First-principles data

Q: What does ωB97X-D3(BJ) give for the transition structure for gas-phase silyl-group transfer between MoO2I2 and Si2Cl6 to form MoO2(SiCl3)I and SiCl3I (on the singlet surface)?
A: The Si-I distance (forming bond) is 2.71 Å and the Si-I Mayer bond order (forming bond) is 0.61.